Computed values

Formula & Space group & System & Functional & Remark & Result \\
\hline
SnNiLuLi & F$\bar{4}$3m, No. 216 & - & MS0 & - & hole mass (harmonic mean over directions) 0.270 m_e \\
SnPbMg$_{2}$S$_{4}$ & P2/m, No. 10 & - & PBEsol & - & hole mass (harmonic mean over directions) 0.318 m_e \\
RbIBr$_{6}$ & R$\bar{3}$m, No. 166 & - & HLE16 & - & hole mass (harmonic mean over directions) 0.220 m_e; median energy of the optical transitions 1.327 eV \\
ZnCaAsI & R$\bar{3}$m, No. 166 & +1.8% [1$\bar{1}$00]/[0001] shear strain & SOGGA & - & hole mass (harmonic mean over directions) 0.269 m_e \\
C$_{2}$H$_{6}$N$_{10}$O$_{2}$ & P$\bar{1}$, No. 2 & pressurized to 3 GPa & rVV10 & doubtful: two programs disagree under rVV10 & hole mass (harmonic mean over directions) 2.680 m_e \\
Be$_{4}$Mg$_{2}$Se$_{3}$Te$_{3}$ & P3m1, No. 156 & cell parameters taken from Cd$_{2}$Be$_{4}$Se$_{3}$Te$_{3}$ & r2SCAN & - & hole mass (harmonic mean over directions) 0.481 m_e \\
Cu2MoO4 & Fd-3m & - & MGGAC & doubtful & hole mass (harmonic mean over directions) 2.547 m_e \\
AgScSe$_{2}$ & R$\bar{3}$m, No. 166 & - & LAK & - & hole mass (harmonic mean over directions) 0.349 m_e \\